Formula; Space group; Method; Calculated band gap [eV]
Ge2O7Sc2; P21/c, monoclinic; HSE06; 6.12
hafnium palladium carbide (Hf4PdC3); P63/mmc, hexagonal; HSE06; 0.00